1. hexagonal GST124 (space group R-3m), two-dimensional (2D) nanosheet, layer count 2: rev-vdW-DF2 computed electronic band gap 0.36 eV
2. O3-type sodium cobalt oxide (11-20) surface, film thickness 8.8 Å: revPBE workfunction 2.89 eV
3. C38-type manganese aluminum germanide (001) surface, film thickness 5.8 Å: DFT-PBEsol specific surface energy 1.42 J/m²
4. CrPS4 (space group C2/m), sheet, 1 layer: DFT (LDA) valence band maximum below the vacuum level 5.77 eV
5. LiCo2GaO4 (010) surface (space group C2/m), film thickness 5.7 Å: DFT-PBEsol specific surface energy 0.79 J/m²
6. GaAl2P2As (010) surface (space group Imm2), film thickness 17.8 Å: DFT-PBEsol CBM depth below vacuum 4.39 eV
7. Al2B3As5 (space group Cm), S_As (site 4 of 5), site fraction 1/15: DFT-PBEsol a 6.353 Å, unit-cell edge length b 3.586 Å, lattice constant c 15.24 Å, mean dopant-site bond length (CN = 4) 2.352 Å, ΔV/V (per-atom volumes) 0.291 %
8. MoReS2Se2 (space group Cm): rev-vdW-DF2 E_form -0.57 eV per atom
9. lithium thiogallate (space group P-3m1), Cl_S, site fraction 1/18: PBE+D3(BJ) (remark: doubtful: it includes the strain energy of another functional's geometry) energy of substitution -0.08 eV
10. hafnium carbide (space group I4/mmm): DFT-PBE density of states within about 0.4 eV of the Fermi energy 0.147 states/eV per atom
11. HfSnO4 (space group Pmn2_1), In_Sn, site fraction 1/4: DFT-PBE a 3.242 Å, unit-cell edge length b 9.768 Å, lattice constant c 4.872 Å, mean dopant-site bond length (CN = 6) 2.174 Å, ΔV/V (per-atom volumes) 1.552 %
12. GeBi2Te4 (space group R-3m), two-dimensional (2D) nanosheet, 1L: rev-vdW-DF2 cleavage energy 0.33 J/m²